Simulation summary

According to HSE06, the (1-20) surface of Ge<sub>7</sub>Si<sub>9</sub> in P1 (outermost layer Ge<sub>3</sub>Si<sub>5</sub>, subsurface Ge<sub>4</sub>Si<sub>4</sub>, from the bulk band edges) has an EA of 4.15 eV. According to HSE06, the (001) surface of BaMo<sub>2</sub>O<sub>2</sub>(P<sub>2</sub>O<sub>7</sub>)<sub>2</sub> in P2<sub>1</sub>/c (outermost layer O (out of MoO<sub>2</sub>), subsurface half a plane of O, half a plane of O<sub>2</sub>P<sub>2</sub>, half a plane of O, MoO (out of MoO<sub>2</sub>) and OP, from the bulk band edges) has an EA of 4.81 eV. At the HSE06 level, the (001) surface of Hf3N4 in C2/m (ending in N over Hf, from the bulk band edges) shows an EA of 3.89 eV. According to HSE06, the (10-11) surface of La2MgGeO6 in R-3 (ending in half a plane of Mg over O, from the bulk band edges) has an EA of -1.18 eV. At the HSE06 level, the (11-1) surface of BaAg<sub>2</sub>GeSeS<sub>3</sub> in P1 (outermost layer Ag, subsurface SeS, from the bulk band edges) shows an EA of 3.53 eV. According to r²SCAN, the (11-20) surface of MgZnO2 in P3m1 (ending in MgZnO2 over MgZnO2, from the bulk band edges) has an EA of 3.11 eV. According to r2SCAN+rVV10, the (201) surface of SrCa3Te4 in Cmmm (ending in SrCa3Te4 over SrCa3Te4, from the bulk band edges) has an EA of 2.78 eV. According to HSE06, the (100) surface of NaCrSi2O6 in C2/c (ending in half a plane of NaCr over O, from the bulk band edges) has an EA of 0.35 eV. At the HSE06 level, the (210) surface of Sr<sub>3</sub>NF<sub>3</sub> in Pm-3m (outermost layer SrN (out of Sr<sub>2</sub>NF), subsurface SrF (out of SrF<sub>2</sub>) and Sr<sub>2</sub>NF, from the bulk band edges) shows an EA of 0.24 eV. At the r²SCAN level, the (001) surface of cobalt vanadium selenide (CoV<sub>2</sub>Se<sub>4</sub>) in C2/m (outermost layer Se, subsurface half a plane of Co and V, from the bulk band edges) shows an EA of 5.31 eV. According to HSE06, the (0001) surface of W<sub>2</sub>SeS<sub>3</sub> in P-6m2 (outermost layer S, subsurface W, S and Se, from the bulk band edges) has an EA of 3.99 eV. At the r2SCAN+rVV10 level, the (20-1) surface of InSb<sub>2</sub>S<sub>4</sub>Cl in C2/m (outermost layer S, subsurface S, 2 Sb (out of Sb<sub>2</sub>Cl) and 2 S, from the bulk band edges) shows an EA of 4.40 eV. At the HSE06 level, the (11-20) surface of zinc gallium aluminum selenide (Zn<sub>3</sub>GaAlSe<sub>6</sub>) in R3 (outermost layer Zn, subsurface Zn<sub>2</sub>Se<sub>3</sub>, from the bulk band edges) shows an EA of 3.83 eV. At the HSE06 level, the (010) surface of thortveitite-type Ca<sub>2</sub>As<sub>2</sub>O<sub>7</sub> (outermost layer Ca, subsurface 2 O, from the bulk band edges) shows an EA of 1.41 eV. According to r²SCAN, the (100) surface of gamma-Li<sub>3</sub>PS<sub>4</sub> (outermost layer Li, subsurface S, from the bulk band edges) has an EA of 3.17 eV. At the HSE06 level, the (001) surface of perovskite Mn<sub>2</sub>CrSbO<sub>6</sub> (outermost layer half a plane of Mn<sub>2</sub>O<sub>2</sub>, subsurface 2 O, from the bulk band edges) shows an EA of 2.60 eV.